According to PBEsol, a two-dimensional (2D) nanosheet of SnSeTe has a mean density of states in a window of roughly ±0.2 eV centred on EF of 0.617 states/eV per atom.

At the r²SCAN level, YNiC2 (Amm2) shows a mean density of states in a window of roughly ±0.2 eV centred on EF of 0.282 states/eV per atom and a mean carrier speed at the Fermi energy of 3.926 10⁵ m/s.

At the PBEsol level, HfTi2TaSi4 (Pmmm) (at a pressure of 12 GPa) shows a mean density of states in a window of roughly ±0.2 eV centred on EF of 0.503 states/eV per atom.

According to r2SCAN+rVV10, PbSiCSn (Pmm2) has a mean density of states in a window of roughly ±0.2 eV centred on EF of 0.248 states/eV per atom and a mean carrier speed at the Fermi energy of 9.467 10⁵ m/s.

According to LDA (VWN), HfTa (Cmmm) (+4.5% [001]/[010] shear strain) has a mean density of states in a window of roughly ±0.2 eV centred on EF of 1.705 states/eV per atom and a mean carrier speed at the Fermi energy of 4.056 10⁵ m/s.

According to LAK, NbAl3 (Cmmm) has a mean density of states in a window of roughly ±0.2 eV centred on EF of 0.458 states/eV per atom and a mean carrier speed at the Fermi energy of 5.678 10⁵ m/s.

At the PBE level, HfWN2 (Imm2) shows a mean density of states in a window of roughly ±0.2 eV centred on EF of 0.271 states/eV per atom.

At the optB88-vdW level, ScGaAs2 (R-3m) shows a mean density of states in a window of roughly ±0.2 eV centred on EF of 0.466 states/eV per atom and a mean carrier speed at the Fermi energy of 4.734 10⁵ m/s.

At the PBE level, MoRuSe2Te2 (P2/m) (at a pressure of 1 GPa) shows a mean density of states in a window of roughly ±0.2 eV centred on EF of 0.448 states/eV per atom.

According to PBEsol, GaHfAs2F (P-6m2) has a mean density of states in a window of roughly ±0.2 eV centred on EF of 0.134 states/eV per atom.

According to MS2, PdSi (P213) has a mean density of states in a window of roughly ±0.2 eV centred on EF of 0.312 states/eV per atom.

At the revPBE level, PbGeCSi (R3m) shows a mean density of states in a window of roughly ±0.2 eV centred on EF of 0.416 states/eV per atom and a mean carrier speed at the Fermi energy of 8.282 10⁵ m/s.

According to RPBE, W4Ag3 (Fmm2) (-4.5% uniaxial strain parallel to [001]) has a mean density of states in a window of roughly ±0.2 eV centred on EF of 0.603 states/eV per atom.

According to LDA (VWN), ScTiN2 (Pmmn) (lattice parameters set to ScInN2 values) has a mean density of states in a window of roughly ±0.2 eV centred on EF of 0.400 states/eV per atom.

According to PBE, Ga3Al2N4As (R3m) (remark: doubtful) has a mean density of states in a window of roughly ±0.2 eV centred on EF of 0.123 states/eV per atom.

According to optB88-vdW, MnFeCo3Pd3 (Pmmm) (+4.5% [100]/[001] shear strain) has a mean density of states in a window of roughly ±0.2 eV centred on EF of 1.183 states/eV per atom, a near-EF spin polarization of -13.59 % and a maximum spin magnetic moment on a single atom of 2.909 μB.